First-principles data

* wurtzite AlN, Al-site Sc complexed with interstitial N, charge 0, spin 1/2, about Cs symmetry, nucleus: Al with 5 N at 1.88 to 2.03 Å, 2.01 Å from the atom with the most spin: r2SCAN on HSE06 geometries ²⁷Al quadrupolar coupling constant 11.3 MHz, spin density integrated over the atom's Voronoi cell 0.019 electrons
* α-Al2O3, Al-site Ge complexed with Al-site Mg, charge +1, spin 1/2, about C1 symmetry, nucleus: Al with 6 O at 1.79 to 2.22 Å, 2.22 Å from the atom with the most spin: PBEsol on HSE06 geometries (remark: HSE06, which gave the structure, may spread the hole too far) ²⁷Al quadrupolar coupling constant 4.32 MHz, spin density integrated over the atom's Voronoi cell 0.001 electrons